tetragonal MgKSb (space group P4/nmm); r²SCAN+rVV10; mean Bader basin volume (K) 24.2 Å³; mean Bader basin volume (Mg) 7.8 Å³; mean Bader basin volume (Sb) 62.2 Å³
Sr2Ni4GeP3 (space group P-4m2); r2SCAN; mean Bader basin volume (Sr) 16.1 Å³; mean Bader basin volume (Ni) 13.1 Å³; mean Bader basin volume (Ge) 16.4 Å³; mean Bader basin volume (P) 18.8 Å³
orthorhombic U3O8 (triuranium octoxide) (space group Cmmm); r²SCAN+U; mean Bader basin volume (U) 14.9 Å³; mean Bader basin volume (O) 15.5 Å³
CaIr2Zn3 (space group P6/mmm); r2SCAN; mean Bader basin volume (Ca) 13.4 Å³; mean Bader basin volume (Ir) 23.1 Å³; mean Bader basin volume (Zn) 14.4 Å³
tetragonal Sn2V5Ti (space group P-4m2); r2SCAN; mean Bader basin volume (Ti) 11.8 Å³; mean Bader basin volume (V) 13.9 Å³; mean Bader basin volume (Sn) 24.2 Å³
orthorhombic Mo4W4V (space group Fmmm); r2SCAN; mean Bader basin volume (V) 10.3 Å³; mean Bader basin volume (W) 16.9 Å³; mean Bader basin volume (Mo) 15.3 Å³
orthorhombic PtY3Si3 (space group Imm2); r2SCAN; mean Bader basin volume (Y) 16.3 Å³; mean Bader basin volume (Pt) 27.6 Å³; mean Bader basin volume (Si) 24.1 Å³
monoclinic LaSb2P (space group Pm); r²SCAN+rVV10; mean Bader basin volume (La) 22.5 Å³; mean Bader basin volume (Sb) 29.3 Å³; mean Bader basin volume (P) 29.0 Å³
triclinic OsLi8O6 (space group P-1); r2SCAN; mean Bader basin volume (Li) 2.8 Å³; mean Bader basin volume (Os) 12.4 Å³; mean Bader basin volume (O) 15.1 Å³
orthorhombic MnMg2B6 (space group Pbam); r2SCAN; mean Bader basin volume (Mg) 4.8 Å³; mean Bader basin volume (Mn) 9.7 Å³; mean Bader basin volume (B) 10.2 Å³
monoclinic LaBa3O4 (space group C2/m); r2SCAN; mean Bader basin volume (Ba) 25.2 Å³; mean Bader basin volume (La) 20.0 Å³; mean Bader basin volume (O) 15.9 Å³
tetragonal GdBa2O3Br (space group P4/nmm); r2SCAN; mean Bader basin volume (Ba) 25.7 Å³; mean Bader basin volume (Gd) 14.6 Å³; mean Bader basin volume (O) 16.7 Å³; mean Bader basin volume (Br) 36.3 Å³
orthorhombic Ba4PHS2 (space group Imma); r²SCAN+rVV10; mean Bader basin volume (Ba) 29.9 Å³; mean Bader basin volume (P) 42.5 Å³; mean Bader basin volume (H) 22.1 Å³; mean Bader basin volume (S) 37.4 Å³
orthorhombic Au6AgMn (space group Amm2); r2SCAN; mean Bader basin volume (Mn) 11.7 Å³; mean Bader basin volume (Ag) 15.8 Å³; mean Bader basin volume (Au) 18.5 Å³
tetragonal Bi2Nb (space group I4/mcm); r²SCAN+rVV10; mean Bader basin volume (Nb) 17.4 Å³; mean Bader basin volume (Bi) 27.8 Å³
USn2Cl8 (space group C2/m); r²SCAN+rVV10; mean Bader basin volume (U) 19.0 Å³; mean Bader basin volume (Sn) 23.9 Å³; mean Bader basin volume (Cl) 32.1 Å³